[r2SCAN-D4//ωB97X-D3(BJ)] gas-phase ion-pair formation e⁻ + BMe2(acac) → BMe(acac)⁺ + CH3⁻ + e⁻, acac: acetylacetonato (remark: not checked against measurements): Eth (thermochemical, 0 K) = 8.02 eV
[r2SCAN-D4//ωB97X-D3(BJ)] gas-phase dissociative ionization e⁻ + SeH(SMe) → SeH + SMe⁺ (rearranged) + 2 e⁻ (remark: not checked against measurements): Eth (thermochemical, 0 K) = 10.30 eV
[ωB97M-V//ωB97X-D3(BJ)] gas-phase dissociative ionization e⁻ + LaEt2(NH2) → LaEt(NH2) + C2H5⁺ + 2 e⁻ (remark: not checked against measurements): Eth (thermochemical, 0 K) = 10.65 eV
[CCSD(T)//ωB97X-D3(BJ)] gas-phase dissociative ionization e⁻ + ScCl2(NHtBu) → ScCl2⁺ + NHtBu + 2 e⁻ (remark: not checked against measurements): Eth (thermochemical, 0 K) = 11.53 eV
[r2SCAN-D4//ωB97X-D3(BJ)] the gas-phase ion-pair formation e⁻ + Ti(OtBu)4 → Ti(OtBu)3⁺ + OtBu⁻ + e⁻ (remark: not checked against measurements): Eth (thermochemical, 0 K) = 8.52 eV
[PBE0-D3(BJ)//ωB97X-D3(BJ)] gas-phase dissociative ionization e⁻ + VCpF → VF⁺ + Cp + 2 e⁻ (remark: not checked against measurements): Eth (thermochemical, 0 K) = 11.99 eV
[CCSD(T)//ωB97X-D3(BJ)] Cl⁻ + MoO2Cl(AsH3)⁺ ion-pair channel of gas-phase MoO2Cl2(AsH3) under electron impact (remark: not checked against measurements; some of this molecule's thresholds have a large triples correction): Eth (thermochemical, 0 K) = 7.37 eV
[B2GP-PLYP-D3(BJ)//ωB97X-D3(BJ)] gas-phase dissociative electron attachment e⁻ + W(CO)5(PMe3) → W(CO)4(PMe3)⁻ + CO (remark: not checked against measurements): Eth (thermochemical, 0 K) = 0.54 eV
[B2GP-PLYP-D3(BJ)//ωB97X-D3(BJ)] gas-phase ion-pair formation e⁻ + TeMe(NHtBu) → TeMe⁻ + NHtBu⁺ (rearranged) + e⁻ (remark: not checked against measurements): Eth (thermochemical, 0 K) = 5.35 eV
[ωB97M-V//ωB97X-D3(BJ)] electron-induced charge-separating dissociation of the isolated W(CO)4(THF) complex into W(CO)4⁻ and THF⁺, with the electron scattered, thf: tetrahydrofuran (remark: not checked against measurements): Eth (thermochemical, 0 K) = 8.92 eV
[B2GP-PLYP-D3(BJ)//ωB97X-D3(BJ)] gas-phase dissociative electron attachment e⁻ + MgCp(CF3) → Mg(CF3)⁻ + Cp (remark: not checked against measurements): Eth (thermochemical, 0 K) = 2.15 eV
[ωB97M-V//ωB97X-D3(BJ)] gas-phase ion-pair formation e⁻ + MoF5(hmds) → MoF4(hmds)⁺ + F⁻ + e⁻, hmds: bis(trimethylsilyl)amido (remark: not checked against measurements): Eth (thermochemical, 0 K) = 7.52 eV
[r2SCAN-D4//ωB97X-D3(BJ)] gas-phase ion-pair formation e⁻ + AsCl2(OiPr) → AsCl2⁻ + OiPr⁺ (rearranged) + e⁻ (remark: not checked against measurements; a ground state's spin is unsure): Eth (thermochemical, 0 K) = 7.14 eV
[CCSD(T)//ωB97X-D3(BJ)] gas-phase reaction e + HfCl3(NSi2H6) → HfCl3 + NSi2H6⁺ + 2e with rearrangement of the cation (remark: not checked against measurements): Eth (thermochemical, 0 K) = 10.84 eV
[ωB97M-V//ωB97X-D3(BJ)] gas-phase dissociative electron attachment e⁻ + ScCp2(SiH3) → ScCp2⁻ + SiH3 (remark: not checked against measurements; a ground state's spin is unsure): Eth (thermochemical, 0 K) = 2.61 eV
[PBE0-D3(BJ)//ωB97X-D3(BJ)] gas-phase ion-pair formation e⁻ + Se(NMe2)2 → Se(NMe2)⁻ + NMe2⁺ (rearranged) + e⁻ (remark: not checked against measurements): Eth (thermochemical, 0 K) = 6.28 eV
[ωB97M-V//ωB97X-D3(BJ)] the gas-phase dissociative ionization e⁻ + SbCl2(NiPr2) → SbCl2⁺ + NiPr2 + 2 e⁻ (remark: not checked against measurements): Eth (thermochemical, 0 K) = 10.73 eV
[CCSD(T)//ωB97X-D3(BJ)] the gas-phase dissociative ionization e⁻ + TeH(NEt2) → Te(NEt2)⁺ + H + 2 e⁻ (remark: not checked against measurements; a ground state's spin is unsure): Eth (thermochemical, 0 K) = 9.71 eV
[r2SCAN-D4//ωB97X-D3(BJ)] the gas-phase dissociative ionization e⁻ + Pt(MeCp)HMe2 → PtHMe2 + MeCp⁺ + 2 e⁻ (remark: not checked against measurements; a ground state's spin is unsure): Eth (thermochemical, 0 K) = 10.98 eV
[CCSD(T)//ωB97X-D3(BJ)] gas-phase dissociative ionization e⁻ + Ru(allyl)I(CO) → Ru(allyl)I⁺ + CO + 2 e⁻ (remark: not checked against measurements; some of this molecule's thresholds have a large triples correction; a ground state's spin is unsure): Eth (thermochemical, 0 K) = 9.87 eV
[B2GP-PLYP-D3(BJ)//ωB97X-D3(BJ)] gas-phase dissociative ionization e⁻ + Hf(OMe)4(OMe2) → Hf(OMe)4 + Me2O⁺ + 2 e⁻ (remark: not checked against measurements): Eth (thermochemical, 0 K) = 10.34 eV